## V2CdO4 in I41/a
r2SCAN+U results
nearest neighbours (V–O): 2.01 Å
nearest neighbours (Cd–O): 2.15 Å

## MoRb2IBr5 in I4mm
r2SCAN+U+rVV10 results
nearest neighbours (Mo–Br): 2.54 Å
nearest neighbours (Mo–I): 2.79 Å
nearest neighbours (Rb–I): 3.68 Å

## Cu2AgF8 in P21/c
DFT (r2SCAN) results
nearest neighbours (Cu–F): 1.75 Å
nearest neighbours (Ag–F): 2.10 Å

## Sn4ZnIr in C2/m
DFT (r2SCAN) results
nearest neighbours (Ir–Sn): 2.81 Å
nearest neighbours (Ir–Zn): 2.83 Å
nearest neighbours (Zn–Sn): 2.84 Å

## In4Rh3Ru in P4/mmm
DFT (r2SCAN) results
nearest neighbours (Rh–In): 2.76 Å
nearest neighbours (Ru–In): 2.76 Å

## Zr4PtAg in P4/mmm
DFT (r2SCAN) results
nearest neighbours (Zr–Pt): 2.88 Å
nearest neighbours (Zr–Ag): 3.02 Å

## PbNaRbCl6 in P312
r2SCAN+rVV10 results
nearest neighbours (Pb–Cl): 2.55 Å
nearest neighbours (Na–Cl): 2.76 Å
nearest neighbours (Rb–Cl): 3.24 Å

## VNiRbS3 in P21/m
DFT (r2SCAN) results
nearest neighbours (Ni–S): 2.20 Å
nearest neighbours (V–S): 2.38 Å
nearest neighbours (Rb–S): 3.25 Å